Relaxed structures from a DFT study of Al on Zn's site in MgZnO2 (Pmc21)

They can include metastable forms and reference structures, such as a clean host or a free molecule. Learned potentials proposed many of the starting structures, and made any amorphous part.

A periodic cell (AlMg16O32Zn15, charge +1), relaxed in r2SCAN:
64
Lattice="-6.5291 5.614 5.1527 -6.5291 5.614 -5.1527 -6.5291 -5.614 5.1527" pbc="T T T"
Mg -6.517 4.665 -2.575
O -8.151 3.765 -1.995
O -4.899 3.754 -1.987
O -9.774 6.521 -1.974
Mg -9.795 0.957 0.003
Mg -6.531 0.962 0.002
Mg -3.267 0.962 0.001
Zn -8.162 3.748 -0.003
Zn -4.899 3.746 0.004
Zn -11.427 3.758 -0.001
Mg -13.059 6.563 0.005
Mg -9.796 6.562 0.005
Zn -11.427 9.359 -0.004
O -8.173 1.863 0.595
O -4.899 1.866 0.595
O -13.052 4.682 0.613
O -9.802 4.682 0.612
O -6.534 4.712 0.587
O -11.427 7.476 0.582
O -13.056 10.322 0.611
O -11.429 1.853 0.772
Mg -6.531 -0.964 2.566
Mg -3.267 -0.965 2.566
Mg -9.809 -0.949 2.577
Zn -14.706 1.879 2.572
Al -11.425 1.868 2.567
Zn -8.15 1.878 2.572
Zn -4.898 1.867 2.583
Mg -13.062 4.648 2.581
Mg -9.794 4.646 2.581
Mg -6.532 4.664 2.57
Zn -14.685 7.482 2.577
Zn -11.427 7.485 2.573
O -12.896 1.008 3.126
O -9.957 1.007 3.129
O -11.428 3.574 3.096
O -4.899 -1.876 3.179
O -8.175 -1.848 3.158
O -6.55 0.908 3.178
O -14.689 3.745 3.167
O -8.165 3.745 3.166
O -4.898 3.754 3.158
O -16.332 6.543 3.19
O -13.051 6.515 3.179
O -9.803 6.514 3.179
Mg -6.532 -4.658 5.154
Zn -8.164 -1.865 5.15
Mg -13.056 0.964 5.153
Mg -9.8 0.965 5.155
Zn -14.702 3.747 5.159
Zn -11.427 3.745 5.165
Zn -8.152 3.747 5.158
O -8.153 -3.751 5.747
O -9.792 -0.903 5.739
O -14.687 1.858 5.731
O -11.429 1.868 5.725
O -8.168 1.858 5.731
O -13.048 4.69 5.735
O -9.806 4.69 5.734
O -16.328 4.708 5.763
Mg -9.794 -0.95 7.722
Zn -14.7 1.869 7.73
Zn -11.428 1.865 7.712
O -13.053 0.93 8.342

A periodic cell (AlMg40O80Zn39, charge +1), relaxed in r2SCAN:
160
Lattice="13.0582 0 0 6.5291 5.614 -10.3053 6.5291 11.228 5.1527" pbc="T T T"
Mg 6.541 4.661 -7.72
Mg 9.781 4.661 -7.721
Mg 13.055 4.653 -7.73
Mg 16.324 4.655 -7.73
Al 8.163 7.481 -7.729
Zn 11.442 7.503 -7.733
Zn 14.687 7.483 -7.719
Zn 17.939 7.502 -7.73
Mg 9.794 10.266 -7.719
Mg 13.059 10.275 -7.723
Mg 16.32 10.274 -7.722
Mg 19.585 10.265 -7.719
O 6.69 6.619 -7.171
O 9.634 6.619 -7.17
O 21.219 9.19 -7.202
O 13.034 6.529 -7.12
O 16.343 6.531 -7.121
O 11.416 9.362 -7.134
O 14.689 9.362 -7.134
O 17.963 9.361 -7.134
O 13.055 12.144 -7.119
O 16.323 12.144 -7.118
O 19.6 12.124 -7.119
O 22.837 12.126 -7.12
Zn 14.689 3.745 -5.158
Zn 4.885 3.741 -5.14
Zn 8.159 3.735 -5.137
Zn 11.433 3.741 -5.14
Mg 6.533 6.572 -5.141
Mg 9.787 6.572 -5.14
Mg 13.058 6.564 -5.142
Mg 16.32 6.565 -5.142
Zn 8.159 9.354 -5.118
Zn 11.434 9.361 -5.138
Zn 14.686 9.359 -5.142
Zn 17.94 9.362 -5.138
Mg 13.059 12.189 -5.146
Mg 16.322 12.189 -5.145
Mg 19.588 12.193 -5.145
Mg 22.851 12.194 -5.146
Zn 14.688 14.968 -5.148
Zn 17.95 14.974 -5.146
Zn 21.217 14.974 -5.148
Zn 24.483 14.974 -5.145
O 6.525 4.706 -4.566
O 9.794 4.706 -4.565
O 8.16 7.476 -4.572
O 11.417 7.47 -4.581
O 14.689 7.472 -4.565
O 17.961 7.47 -4.581
O 9.783 10.306 -4.569
O 19.595 10.305 -4.569
O 11.426 13.094 -4.556
O 14.69 13.094 -4.553
O 17.955 13.094 -4.556
O 21.219 13.094 -4.558
O 13.063 4.693 -4.539
O 16.315 4.694 -4.539
O 13.056 10.314 -4.542
O 16.32 10.314 -4.543
O 13.062 15.936 -4.53
O 16.316 15.937 -4.531
O 19.583 15.926 -4.545
O 22.852 15.927 -4.545
Zn 4.899 1.864 -2.567
Zn 8.164 1.865 -2.562
Zn 11.432 1.863 -2.567
Zn 14.693 1.855 -2.606
Mg 13.06 4.649 -2.569
Mg 16.319 4.649 -2.569
Mg 6.528 4.656 -2.583
Mg 9.793 4.657 -2.582
Zn 8.156 7.487 -2.563
Zn 11.424 7.483 -2.576
Zn 14.685 7.487 -2.571
Zn 17.948 7.483 -2.576
Mg 9.797 10.275 -2.579
Mg 13.059 10.276 -2.566
Mg 16.321 10.276 -2.566
Mg 19.584 10.275 -2.579
Zn 11.439 13.107 -2.564
Zn 14.696 13.097 -2.561
Zn 17.953 13.108 -2.564
Zn 21.225 13.099 -2.568
O 4.897 3.749 -1.984
O 11.424 3.749 -1.985
O 14.69 3.724 -1.961
O 8.161 3.753 -1.989
O 6.526 6.529 -1.981
O 9.79 6.53 -1.98
O 13.055 6.522 -1.973
O 16.318 6.524 -1.974
O 8.161 9.371 -1.996
O 11.424 9.363 -1.991
O 14.69 9.366 -1.983
O 17.956 9.364 -1.992
O 9.803 12.149 -1.98
O 13.063 12.15 -1.961
O 16.327 12.15 -1.962
O 19.586 12.149 -1.981
O 11.438 15.005 -1.98
O 14.69 14.991 -1.976
O 17.941 15.006 -1.98
O 21.219 14.988 -1.991
Mg 13.06 0.949 0.009
Mg 3.264 0.95 0.009
Mg 6.528 0.954 0.005
Mg 9.797 0.955 0.006
Zn 4.906 3.749 0
Zn 8.164 3.745 0.003
Zn 11.419 3.749 -0.001
Zn 14.692 3.758 0.005
Mg 6.528 6.57 -0.002
Mg 9.796 6.57 0
Mg 13.059 6.564 0.002
Mg 16.323 6.565 0.001
Zn 8.166 9.361 0.003
Zn 11.43 9.355 0.006
Zn 14.695 9.356 0.009
Zn 17.959 9.356 0.006
Mg 9.8 12.18 -0.008
Mg 13.06 12.182 0.011
Mg 16.326 12.182 0.012
Mg 19.587 12.179 -0.009
O 4.883 1.859 0.601
O 8.162 1.859 0.598
O 11.442 1.859 0.602
O 3.258 4.681 0.619
O 6.529 4.694 0.608
O 9.797 4.694 0.608
O 13.066 4.679 0.619
O 8.162 7.475 0.584
O 11.431 7.469 0.592
O 14.691 7.467 0.59
O 17.952 7.47 0.591
O 9.798 10.313 0.607
O 13.06 10.308 0.608
O 16.327 10.308 0.608
O 19.59 10.312 0.606
O 11.425 13.089 0.597
O 14.693 13.088 0.599
O 17.963 13.089 0.596
O 21.222 13.087 0.574
O 1.633 1.851 0.78
Zn 4.892 7.479 2.58
Zn 8.159 7.482 2.577
Zn 11.43 7.477 2.583
Zn 14.688 7.49 2.578
Mg 6.531 10.267 2.579
Mg 9.793 10.268 2.579
Mg 13.057 10.268 2.581
Mg 16.325 10.269 2.581
O 8.162 9.365 3.173
O 11.425 9.361 3.172
O 14.69 9.365 3.168
O 17.957 9.362 3.172
O 9.782 12.147 3.203
O 13.056 12.142 3.188
O 16.329 12.143 3.188
O 19.604 12.147 3.203

A periodic cell (AlMg16O32Zn15, charge +1), relaxed in HSE06 with forces of up to 0.12 eV/Å left:
64
Lattice="-6.5291 5.614 5.1527 -6.5291 5.614 -5.1527 -6.5291 -5.614 5.1527" pbc="T T T"
Mg -6.514 4.657 -2.581
O -8.149 3.768 -1.993
O -4.899 3.757 -1.978
O -9.768 6.519 -1.979
Mg -13.062 0.957 0.006
Mg -9.792 0.956 0.002
Mg -6.529 0.962 -0.001
Mg -3.267 0.962 -0.001
Zn -8.161 3.745 -0.003
Zn -4.898 3.737 0.012
Zn -11.427 3.764 0.003
Mg -13.059 6.566 0.003
Mg -9.796 6.566 0.003
Zn -11.427 9.351 -0.005
O -8.171 1.86 0.595
O -4.898 1.858 0.603
O -13.056 4.685 0.607
O -9.799 4.685 0.609
O -6.534 4.713 0.583
O -11.428 7.472 0.586
O -13.053 10.323 0.606
O -11.426 1.856 0.772
Mg -9.812 -0.956 2.574
Mg -6.529 -0.969 2.564
Mg -3.267 -0.968 2.565
Zn -14.706 1.892 2.568
Al -11.431 1.873 2.569
Zn -8.149 1.892 2.568
Zn -4.899 1.864 2.589
Mg -13.065 4.645 2.575
Mg -9.788 4.646 2.577
Mg -6.528 4.665 2.569
Zn -14.682 7.486 2.576
Zn -11.428 7.491 2.573
O -12.901 1.001 3.125
O -9.957 1.004 3.121
O -11.427 3.581 3.102
O -4.898 -1.876 3.185
O -8.176 -1.846 3.159
O -6.558 0.905 3.174
O -14.692 3.753 3.169
O -8.162 3.753 3.169
O -4.899 3.751 3.161
O -16.329 6.544 3.189
O -13.05 6.512 3.175
O -9.805 6.514 3.174
Zn -8.166 -1.869 5.149
Mg -13.054 0.968 5.157
Mg -9.801 0.968 5.154
Zn -14.707 3.746 5.16
Zn -11.427 3.737 5.173
Zn -8.15 3.746 5.16
O -8.155 -3.753 5.747
O -9.792 -0.9 5.737
O -14.687 1.857 5.732
O -11.427 1.863 5.732
O -8.169 1.857 5.732
O -13.05 4.689 5.731
O -9.806 4.69 5.732
O -16.331 4.71 5.761
Mg -9.799 -0.949 7.723
Zn -14.701 1.872 7.729
Zn -11.428 1.864 7.716
O -13.055 0.929 8.345

A periodic cell (AlMg16O32Zn15, net moment 1 μB), relaxed in HSE06:
64
Lattice="-6.5291 5.614 5.1527 -6.5291 5.614 -5.1527 -6.5291 -5.614 5.1527" pbc="T T T"
Mg -6.514 4.663 -2.577
O -8.149 3.767 -1.997
O -4.899 3.754 -1.983
O -9.771 6.52 -1.975
Mg -13.063 0.955 0.005
Mg -9.793 0.956 0.006
Mg -6.529 0.96 0.001
Mg -3.268 0.96 0
Zn -8.162 3.75 -0.005
Zn -4.898 3.743 0.008
Zn -11.427 3.763 0.002
Mg -13.06 6.563 0.004
Mg -9.795 6.564 0.004
Zn -11.427 9.356 -0.007
O -8.17 1.864 0.592
O -4.899 1.863 0.597
O -13.054 4.687 0.613
O -9.801 4.688 0.614
O -6.533 4.715 0.586
O -11.428 7.474 0.581
O -13.053 10.323 0.61
O -11.428 1.853 0.776
Mg -9.811 -0.951 2.575
Mg -6.531 -0.964 2.566
Mg -3.266 -0.965 2.566
Zn -14.704 1.884 2.568
Al -11.426 1.865 2.57
Zn -8.152 1.884 2.568
Zn -4.899 1.861 2.586
Mg -13.064 4.645 2.579
Mg -9.792 4.644 2.58
Mg -6.529 4.666 2.569
Zn -14.683 7.482 2.577
Zn -11.428 7.486 2.571
O -12.895 1.004 3.127
O -9.959 1.003 3.127
O -11.429 3.571 3.097
O -4.899 -1.875 3.18
O -8.177 -1.847 3.156
O -6.556 0.906 3.178
O -14.693 3.749 3.166
O -8.162 3.749 3.166
O -4.899 3.752 3.156
O -16.331 6.54 3.193
O -13.05 6.51 3.178
O -9.806 6.51 3.178
Zn -8.164 -1.864 5.148
Mg -13.055 0.966 5.155
Mg -9.8 0.966 5.155
Zn -14.705 3.749 5.159
Zn -11.427 3.742 5.169
Zn -8.15 3.749 5.159
O -8.156 -3.75 5.744
O -9.793 -0.899 5.739
O -14.687 1.858 5.73
O -11.428 1.866 5.727
O -8.168 1.859 5.73
O -13.049 4.691 5.735
O -9.805 4.692 5.736
O -16.331 4.71 5.763
Mg -9.797 -0.948 7.722
Zn -14.701 1.868 7.729
Zn -11.428 1.864 7.714
O -13.053 0.926 8.346

A periodic cell (AlMg16O32Zn15, charge +1), relaxed in DD-RSH-CAM:
64
Lattice="-6.5291 5.614 5.1527 -6.5291 5.614 -5.1527 -6.5291 -5.614 5.1527" pbc="T T T"
Mg -6.508 4.664 -2.583
O -8.146 3.775 -2
O -4.899 3.757 -1.983
O -9.765 6.525 -1.975
Mg -13.066 0.948 0.015
Mg -9.787 0.946 0.012
Mg -6.528 0.949 -0.001
Mg -3.269 0.95 -0.002
Zn -8.158 3.748 -0.005
Zn -4.898 3.738 0.011
Zn -11.428 3.769 0.007
Mg -9.795 6.56 0.002
Zn -11.427 9.35 -0.006
O -8.167 1.858 0.587
O -4.898 1.853 0.595
O -13.059 4.685 0.61
O -9.797 4.685 0.611
O -6.532 4.715 0.589
O -11.428 7.466 0.58
O -13.053 10.319 0.611
O -11.425 1.854 0.779
Mg -6.53 -0.959 2.568
Mg -3.265 -0.958 2.569
Mg -9.818 -0.949 2.572
Zn -14.704 1.896 2.563
Al -11.431 1.865 2.567
Zn -8.151 1.896 2.563
Zn -4.899 1.864 2.586
Mg -13.068 4.645 2.572
Mg -9.786 4.647 2.573
Mg -6.526 4.677 2.571
Zn -14.681 7.484 2.576
Zn -11.428 7.485 2.572
O -12.895 1.009 3.127
O -9.963 1.012 3.122
O -11.426 3.567 3.094
O -4.898 -1.869 3.183
O -8.18 -1.839 3.151
O -6.561 0.91 3.177
O -14.695 3.759 3.162
O -8.159 3.759 3.163
O -4.899 3.756 3.154
O -16.329 6.548 3.202
O -13.05 6.506 3.178
O -9.806 6.508 3.178
Zn -8.169 -1.865 5.147
Mg -6.531 0.946 5.155
Mg -13.048 0.963 5.159
Mg -9.806 0.963 5.156
Zn -14.705 3.746 5.157
Zn -11.428 3.733 5.173
Zn -8.151 3.747 5.158
O -8.16 -3.755 5.74
O -9.794 -0.898 5.743
O -14.684 1.852 5.726
O -11.426 1.86 5.734
O -8.172 1.852 5.725
O -13.049 4.685 5.739
O -9.808 4.686 5.739
O -16.331 4.705 5.766
Mg -9.801 -0.937 7.725
Zn -14.701 1.87 7.729
Zn -11.428 1.866 7.72
O -13.054 0.934 8.358

A periodic cell (AlMg16O32Zn15, net moment 1 μB), relaxed in DD-RSH-CAM with forces of up to 0.14 eV/Å left:
64
Lattice="-6.5291 5.614 5.1527 -6.5291 5.614 -5.1527 -6.5291 -5.614 5.1527" pbc="T T T"
Mg -6.508 4.671 -2.58
O -8.144 3.774 -2.004
O -4.898 3.754 -1.99
O -9.77 6.527 -1.972
Mg -13.067 0.945 0.015
Mg -9.788 0.946 0.016
Mg -6.528 0.947 -0.001
Mg -3.27 0.948 -0.001
Zn -4.899 3.744 0.006
Zn -11.427 3.767 0.006
Zn -8.159 3.753 -0.006
Mg -9.793 6.557 0.003
Zn -11.428 9.355 -0.008
O -8.165 1.862 0.584
O -4.899 1.858 0.589
O -13.057 4.687 0.615
O -9.798 4.687 0.615
O -6.531 4.716 0.592
O -11.428 7.468 0.574
O -13.054 10.318 0.614
O -11.428 1.851 0.783
Mg -6.534 -0.953 2.57
Mg -3.263 -0.953 2.57
Mg -9.818 -0.943 2.572
Zn -14.702 1.888 2.564
Al -11.426 1.857 2.568
Zn -8.153 1.888 2.564
Zn -4.899 1.864 2.582
Mg -13.066 4.645 2.576
Mg -9.79 4.644 2.576
Mg -6.528 4.679 2.571
Zn -14.683 7.481 2.577
Zn -11.427 7.479 2.569
O -8.182 -1.84 3.149
O -12.889 1.013 3.127
O -9.964 1.012 3.128
O -11.428 3.555 3.089
O -4.899 -1.865 3.178
O -6.557 0.913 3.181
O -14.696 3.755 3.16
O -8.159 3.755 3.16
O -4.898 3.758 3.15
O -16.332 6.546 3.207
O -13.05 6.504 3.18
O -9.805 6.504 3.18
Zn -8.167 -1.861 5.146
Mg -6.533 0.943 5.155
Mg -13.048 0.96 5.156
Mg -9.807 0.961 5.157
Zn -14.702 3.748 5.157
Zn -11.427 3.738 5.17
Zn -8.153 3.748 5.157
O -8.161 -3.753 5.737
O -9.795 -0.898 5.745
O -14.683 1.852 5.724
O -11.428 1.863 5.731
O -8.172 1.853 5.725
O -13.048 4.687 5.743
O -9.807 4.687 5.743
O -16.33 4.704 5.766
Mg -9.798 -0.935 7.724
Zn -14.702 1.867 7.73
Zn -11.428 1.867 7.72
O -13.052 0.932 8.358
